| formula | system | method | remark | result |
|---|---|---|---|---|
| one P atom filling a single Ni vacancy 0.1 Å beneath the Ni/Si-terminated (010) facet of NiSi | cell edges b₀ < a₀ < c₀, P sits off the site in the optimized structure | BEEF-vdW on rescaled rev-vdW-DF2 geometries | the same calculation in rev-vdW-DF2 missed its lab check on pure metals; metastable, as a structure with a displaced host atom lies lower | substitution energy (P taken from gaseous PH3 minus 3/2 H2, Ni returned to ferromagnetic solid Ni) 0.10 eV; segregation energy (from the like site 5.0 Å deep, negative if this site is favored) -2.61 eV |
| Hf in place of one Si atom 3.5 Å below the Ni-terminated δ-Ni2Si(100) surface | axes b < a < c | BEEF-vdW on rescaled rev-vdW-DF2 geometries | the same calculation in rev-vdW-DF2 missed its lab check on pure metals; the clean slab may be magnetic; metastable, as a structure with a displaced host atom lies lower | substitution energy (Hf taken from solid Hf, Si returned to solid Si) 1.02 eV |
| O in place of one Al atom 2.1 Å below the Al/Co-terminated CoAl(110) surface | O relaxes off the site | r²SCAN+rVV10 on rescaled rev-vdW-DF2 geometries | the same calculation in rev-vdW-DF2 missed its lab check on pure metals; the slab may have a lower magnetic state | substitution energy (O taken from gaseous H2O minus H2, Al returned to solid Al) 3.92 eV; segregation energy (from the like site 4.1 Å deep, negative if this site is favored) -0.82 eV |
| IrSi(011) slab with one S atom substituted at the Ir site 3.5 Å below its Si-terminated surface | lattice parameters b < a < c | RPBE on rescaled rev-vdW-DF2 geometries | the same calculation in rev-vdW-DF2 missed its lab check on pure metals; a whole plane shifted sideways, so it may depend on the slab's size | substitution energy (S taken from gaseous H2S minus H2, Ir returned to solid Ir) 2.49 eV |